Within Boltzmann equation in r2SCAN, SrCaCoN2 [C2/m] (remark: without scattering by spins) is found to have a ratio of the best direction's lattice thermal conductivity to the worst's at 300 K by the Boltzmann equation in r2SCAN of 1.93, a lattice thermal conductivity in its worst direction at 300 K by the Boltzmann equation in r2SCAN of 4.44 W/(m K) and a mean lattice thermal conductivity in r2SCAN at 300 K of 6.72 W/(m K).